DFT (r2SCAN) gives L12 LuGa₃ a share of sunlight that a flat surface absorbs of 28 %, a plasmonic quality −ε1/ε2 at 555 nm of 0.36, a reflectance at 555 nm of 69 %, a transmittance of daylight through a film 10 nm thick of 11 % and a contrast of the reflectance between polarisations at 555 nm of 0 points.

r²SCAN+rVV10 predicts that NaAu₂Al (P6₃/mmc, hexagonal) has a net magnetic moment of 0.00 μB/atom.